NO$_{2}$ + Cl⁻ channel of DEA to gaseous ClNO$_{2}$
functional: B2GP-PLYP-D3(BJ)//ωB97X-D3(BJ)
remark: not checked against measurements
thermochemical threshold at 0 K: -2.18 eV

gas-phase dissociative ionization e⁻ + AlMe(NH3) → AlMe⁺ + NH3 + 2 e⁻
functional: ωB97M-V//ωB97X-D3(BJ)
remark: not checked against measurements
thermochemical threshold at 0 K: 8.12 eV

gas-phase ion-pair formation e⁻ + Hf(NMe2)3(OEt) → Hf(NMe2)3⁺ + OEt⁻ + e⁻
functional: B2GP-PLYP-D3(BJ)//ωB97X-D3(BJ)
remark: not checked against measurements
thermochemical threshold at 0 K: 8.92 eV

the gas-phase dissociative electron attachment e⁻ + HfCp2F → HfCpF⁻ + Cp
functional: B2GP-PLYP-D3(BJ)//ωB97X-D3(BJ)
remark: not checked against measurements
thermochemical threshold at 0 K: 4.04 eV